Crystal	Symmetry	Case	Theory	Remark	Smallest-magnitude principal Os-189 HFCC [MHz]	Principal Os-189 HFCC of intermediate magnitude [MHz]	¹⁸⁹Os A-tensor principal component (largest in magnitude) [MHz]
diamond cubic Si	Fd-3m	point defect Os_i, charge +1, spin 1/2, about D2d symmetry, nucleus: Os with 10 Si at 2.45 to 2.75 Å, part of the defect and with the most spin	HSE06	transition-metal guests' couplings missed their lab check; sensitive to the k-mesh; much of the isotropic part may be the PAW potential's error; the PAW potential made test molecules' isotropic parts too large; the orbital term is left out, and may be large; the isotropic part lacks core polarization; in a test radical the isotropic part was over 25% off the all-electron value	-79.2	-191	-191